Computed values

| Crystal | Space group | System | Theory | Remark | Result |
|---|---|---|---|---|---|
| rhombohedral HgGa₄Bi₄Te | R3m, #160 | - | PBEsol | - | theoretical bandgap 0.0 eV |
| monoclinic Mg₂Cd₄TeSSe₄ | C2/m, #12 | - | WC | doubtful: it includes the strain energy of another functional's geometry | formation enthalpy -0.7 eV atom⁻¹ |
| Ac3LuO4Se2 | Cm | - | r2SCAN | - | formation enthalpy -3.3 eV atom⁻¹ |
| cubic KAgRbIrH₆ | F-43m, #216 | - | LDA | - | lowest optical phonon frequency at Γ (imaginary shown as negative) -462.7 1/cm; ε∞ (isotropic average) 5.188; orientationally averaged refractive index in the long-wavelength limit 2.278; double refraction (ne − no) 0.000 |
| triclinic Na₂InBiIBr₅ | P1, #1 | - | PBEsol | - | aggregate shear-wave velocity VS 1.051 km s⁻¹; θD^el 108.3 K |
| cubic NiPd₃Si₈ | Pm-3m, #221 | - | r2SCAN | - | unit-cell parameter a 5.679 Å; crystallographic density Dx 5.465 g/cm³; average nearest-neighbor distance ⟨dNN⟩ 2.397 Å |
| cubic Co₂FeAl | Fm-3m, #225 | -1.2% strain applied along the [001] axis | EAM (force field) | - | lowest optical phonon frequency at Γ (imaginary shown as negative) 194.9 1/cm |
| hexagonal CaCu₂Ga₃ | P6/mmm, #191 | - | PBEsol | - | average DOS within approximately ±0.2 eV of the Fermi level 0.250 states/eV per atom; arithmetic mean of the Voigt and Reuss shear moduli 55.19 GPa; modulus of elasticity (Hill average) 136.3 GPa; single-crystal elastic constant C11 143.5 GPa; single-crystal elastic constant C12 48.56 GPa; single-crystal elastic constant C13 48.64 GPa |